r2SCAN+U gives SrLaCuFeO5 in Pmmm a maximum on-site magnetic moment of 3.71 μ_B, a saturation magnetisation μ_0M_s of 0.00 T and an energy of the lowest non-ferromagnetic order relative to the ferromagnetic state of -54 meV per magnetic atom.
r2SCAN gives FeSbAs in Pmn21 a maximum on-site magnetic moment of 1.89 μ_B, a saturation magnetisation μ_0M_s of 0.00 T, an absolute value of the spin polarization at E_F of 0.0 % and an energy of the lowest non-ferromagnetic order relative to the ferromagnetic state of -17 meV per magnetic atom.
PBE predicts that LiFePt2 in P4/mmm has a maximum on-site magnetic moment of 3.17 μ_B, a saturation magnetisation μ_0M_s of 0.00 T, an absolute value of the spin polarization at E_F of 0.0 % and an energy of the lowest non-ferromagnetic order relative to the ferromagnetic state of -181 meV per magnetic atom.
r2SCAN+U predicts that BaCo2O4 in Ama2 has a maximum on-site magnetic moment of 2.71 μ_B, a saturation magnetisation μ_0M_s of 0.00 T and an energy of the lowest non-ferromagnetic order relative to the ferromagnetic state of -272.9 meV per magnetic atom.
r2SCAN gives LaMn2N2 in I4/mmm a maximum on-site magnetic moment of 3.08 μ_B, a saturation magnetisation μ_0M_s of 0.00 T, an absolute value of the spin polarization at E_F of 0.0 % and an energy of the lowest non-ferromagnetic order relative to the ferromagnetic state of -361.4 meV per magnetic atom.
r2SCAN gives NbV5Ge2C in Amm2 a maximum on-site magnetic moment of 0.38 μ_B, a saturation magnetisation μ_0M_s of 0.07 T and an absolute value of the spin polarization at E_F of 7 %.
r2SCAN+U predicts that NiFeVO4 in Pnma has a maximum on-site magnetic moment of 3.67 μ_B, a saturation magnetisation μ_0M_s of 0.00 T and an energy of the lowest non-ferromagnetic order relative to the ferromagnetic state of -106 meV per magnetic atom. In the lab, NiFeVO4 (spinel, Fd-3m) shows a saturation moment per atom of 0.1 μB (0 K).
r2SCAN predicts that Ba2LaReO6 in P-1 has a maximum on-site magnetic moment of 0.85 μ_B, a saturation magnetisation μ_0M_s of 0.00 T, an absolute value of the spin polarization at E_F of 0.0 % and an energy of the lowest non-ferromagnetic order relative to the ferromagnetic state of -24 meV per magnetic atom.
r2SCAN+U gives Ni3Fe2O6 in C2/m a maximum on-site magnetic moment of 3.96 μ_B, a saturation magnetisation μ_0M_s of 0.85 T and an energy of the lowest non-ferromagnetic order relative to the ferromagnetic state of -93.7 meV per magnetic atom.
r2SCAN predicts that TiMn6Ge6 in Immm has a maximum on-site magnetic moment of 2.48 μ_B, a saturation magnetisation μ_0M_s of 0.87 T, an absolute value of the spin polarization at E_F of 13 % and an energy of the lowest non-ferromagnetic order relative to the ferromagnetic state of 49 meV per magnetic atom.
r2SCAN+rVV10 predicts that NiMn2P3O9F3 in P212121 has a maximum on-site magnetic moment of 4.12 μ_B, a saturation magnetisation μ_0M_s of 0.00 T and an energy of the lowest non-ferromagnetic order relative to the ferromagnetic state of -7 meV per magnetic atom.
r2SCAN gives GdAuSi in P-6m2 a maximum on-site magnetic moment of 7.13 μ_B, a saturation magnetisation μ_0M_s of 0.00 T, an absolute value of the spin polarization at E_F of 0.0 % and an energy of the lowest non-ferromagnetic order relative to the ferromagnetic state of -1 meV per magnetic atom.